Simulation summary

formula	system	functional	remark	result
a free-standing (101) film of 8 cation layers cut from polar orthorhombic (Pca21) Hf0.5Zr0.5O2	polar axis c, Hf and Zr in alternate planes, bare	r²SCAN+rVV10	this method missed its lab check	Δd_7,8/d_bulk (cation layers counted from the positive-polarization face) -11.8 %
substrate-free HfO₂ film 8 cation layers thick, cut parallel to the (100) plane of the tetragonal P42/nmc crystal	4 adsorbed H₂O per face per 37 Å² surface unit cell, indices based on a 3.6 × 3.6 × 5.2 Å unit cell	r²SCAN+rVV10	not checked against measurements; it may have no barrier to the lower form; some molecules are loosely bound and turn easily; sensitive to the arrangement of H; only metastable	bulk-referenced out-of-plane strain between cation planes 7 and 8 (labeled from the higher-vacuum-level side) -16.6 %
polar o-phase (Pca21) ZrO₂ (101) film with 8 layers of metal ions and vacuum on both sides	polar direction c, 37 Å² surface cell with 1 H⁺ attached to the negative face and 1 Cl⁻ to the positive face	r²SCAN+rVV10	not checked against measurements	Δd_7,8/d_bulk (cation layers counted from the positive-polarization face) -10.6 %